Simulation summary

At the HSE06 level, rock salt zirconium(III) nitride (+6.75% [001]/[110] shear strain) shows a lowest ω<sub>opt</sub>(Γ) (< 0 if imaginary) of 500.6 1/cm.
At the HSE06 level, tetragonal ScZrTi<sub>2</sub>P<sub>2</sub> (scandium zirconium titanium phosphide) [I4mm] shows a lowest ω<sub>opt</sub>(Γ) (< 0 if imaginary) of 174.2 1/cm.
At the PBEsol level, cubic SrCaAuSb (strontium calcium gold antimonide) [F-43m] shows a lowest ω<sub>opt</sub>(Γ) (< 0 if imaginary) of 44.67 1/cm.
According to rigid-ion Morse (force field), rhombohedral NiZrO<sub>3</sub> (nickel zirconium oxide) [R-3] ((10-10) in-plane biaxial strain of +1.5%, no out-of-plane cell relaxation) has a lowest ω<sub>opt</sub>(Γ) (< 0 if imaginary) of 130.2 1/cm.
According to PBEsol, tetragonal Ra<sub>2</sub>AuInO<sub>4</sub> (radium gold indium oxide) [P4/mmm] (under biaxial strain of -0.75% in the (110) plane) has a lowest ω<sub>opt</sub>(Γ) (< 0 if imaginary) of 56.25 1/cm.
At the PBEsol level, cubic Hf-Au-In compound HfAuIn [F-43m] shows a lowest ω<sub>opt</sub>(Γ) (< 0 if imaginary) of 139.1 1/cm and a birefringence (n<sub>e</sub> − n<sub>o</sub>) of 0.000.
According to PBEsol, Al6P3SbAs2 [Cm] has a lowest ω<sub>opt</sub>(Γ) (< 0 if imaginary) of 54.85 1/cm.
At the PBEsol level, Mo3Ru2Ni [P-6m2] shows a lowest ω<sub>opt</sub>(Γ) (< 0 if imaginary) of 68.98 1/cm.
At the r2SCAN level, Pb2O3 [P21/c] (+3% uniaxial strain along [100]) shows a lowest ω<sub>opt</sub>(Γ) (< 0 if imaginary) of 38.19 1/cm, an average electronic part of the relative permittivity of 6.513 and a n<sub>∞</sub> (orientational average) of 2.552.
According to rVV10, TiNBr [R-3m] (on the lattice of ZrNBr) has a lowest ω<sub>opt</sub>(Γ) (< 0 if imaginary) of 75.05 1/cm.
At the r2SCAN level, HfRu2B2 [I4/mmm] (at 4 GPa) shows a lowest ω<sub>opt</sub>(Γ) (< 0 if imaginary) of 124.6 1/cm.
At the GFN1-xTB (tight binding) level, rhombohedral Pb<sub>3</sub>SnSe<sub>3</sub>Te [R3m] shows a lowest ω<sub>opt</sub>(Γ) (< 0 if imaginary) of 34.09 1/cm.
According to SevenNet-l3i5 (machine-learned potential), cubic Ru<sub>2</sub>AlSi (ruthenium aluminum silicide) [Fm-3m] has a lowest ω<sub>opt</sub>(Γ) (< 0 if imaginary) of 189.4 1/cm.
At the r2SCAN+D3(BJ) level, monoclinic Ca<sub>2</sub>PbBr<sub>6</sub> (calcium lead bromide) [C2/m] ((001) in-plane biaxial strain of +2.4%, no out-of-plane cell relaxation) shows a lowest ω<sub>opt</sub>(Γ) (< 0 if imaginary) of 14.32 1/cm.
According to HSEsol, orthorhombic AuSi (gold silicide) [Immm] has a lowest ω<sub>opt</sub>(Γ) (< 0 if imaginary) of 41.82 1/cm.
According to PBEsol, orthorhombic dicalcium cuprate [Immm] ((100) in-plane biaxial strain of +2%, no out-of-plane cell relaxation) has a lowest ω<sub>opt</sub>(Γ) (< 0 if imaginary) of 154.9 1/cm.
At the HISS level, inverse Heusler Fe2CoSi [F-43m] (+1.5% biaxial strain in the (001) plane) (remark: doubtful: the run may have ended in a false, metastable or unconverged electronic or spin state) shows a lowest ω<sub>opt</sub>(Γ) (< 0 if imaginary) of -525.3 1/cm.
At the SevenNet-0 (machine-learned potential) level, orthorhombic La-Y-Pt compound LaYPt<sub>2</sub> [Amm2] shows a lowest ω<sub>opt</sub>(Γ) (< 0 if imaginary) of 52.88 1/cm.
At the LDA level, trigonal diphosphorus triselenide [P-3m1] shows a lowest ω<sub>opt</sub>(Γ) (< 0 if imaginary) of 90.35 1/cm.
At the optB88-vdW level, WC-type NbN [P-6m2] shows a lowest ω<sub>opt</sub>(Γ) (< 0 if imaginary) of 491.5 1/cm.
At the optB88-vdW level, antiperovskite Ca<sub>3</sub>SnO [Pm-3m] ((111) in-plane biaxial strain of +1.5%, no out-of-plane cell relaxation) shows a lowest ω<sub>opt</sub>(Γ) (< 0 if imaginary) of 102.5 1/cm.
At the PBEsol level, InGa3P2As2 [R3m] (+2.25% shear strain between [0001] and [1-100]) shows a lowest ω<sub>opt</sub>(Γ) (< 0 if imaginary) of 39.90 1/cm.
At the r2SCAN level, tetragonal BaMgSnSe<sub>4</sub> (barium magnesium tin selenide) [P4/nbm] shows a lowest ω<sub>opt</sub>(Γ) (< 0 if imaginary) of 36.99 1/cm, an average electronic part of the relative permittivity of 4.842, a n<sub>∞</sub> (orientational average) of 2.200 and a birefringence (n<sub>e</sub> − n<sub>o</sub>) of 0.047.
At the r2SCAN level, monoclinic ordered In<sub>0.25</sub>Ga<sub>0.5</sub>Al<sub>0.25</sub>Sb [Cm] shows a lowest ω<sub>opt</sub>(Γ) (< 0 if imaginary) of 40.45 1/cm.